1. NbFePtPd (space group I-4m2): DFT (PBEsol) density of states within about 0.2 eV of the Fermi level 1.063 states/eV per atom, mean Fermi velocity 2.540 10⁵ m/s, spin polarisation near the Fermi level -66.04 %, shear modulus (Hill average) 94.98 GPa, Young's modulus (Hill average) 250.5 GPa, elastic constant C11 311.1 GPa
2. In4BSb5 (space group Imm2): r2SCAN+SOC density of states within about 0.2 eV of the Fermi level 0.038 states/eV per atom
3. Hf2WAl3 (space group R-3m): rev-vdW-DF2 density of states within about 0.2 eV of the Fermi level 0.618 states/eV per atom
4. MgHf3N4 (space group Pm-3m), sheared by +3.6% between the [001] and [110] axes: GAM density of states within about 0.2 eV of the Fermi level 0.156 states/eV per atom, energy relative to the unstrained cell 7.178 meV/atom, shear stress 5.621 GPa
5. Ti3InN (space group Pmmm), in the unit cell of Zr3InN: mBEEF density of states within about 0.2 eV of the Fermi level 0.811 states/eV per atom
6. Hf2IrPd (space group Fm-3m), in the unit cell of Hf2MnPd: hybrid DFT (HSE06) density of states within about 0.2 eV of the Fermi level 0.583 states/eV per atom, mean Fermi velocity 5.465 10⁵ m/s
7. Cu2Co2PtNi (space group P4/mmm), +0.5% equibiaxial strain in (001): DFT (r2SCAN) density of states within about 0.2 eV of the Fermi level 0.716 states/eV per atom, spin polarisation near the Fermi level -51.86 %, largest spin moment on one atom 2.052 μB, energy relative to the unstrained cell 0.479 meV/atom, mean in-plane stress, positive in tension 1.137 GPa
8. La2ScGa2 (space group Immm): DFT (r2SCAN) density of states within about 0.2 eV of the Fermi level 0.919 states/eV per atom, Drude plasma energy (mean over directions) 3.109 eV, resistivity times mean free path, ρλ (mean over directions) 18.49 10⁻¹⁶ Ω m²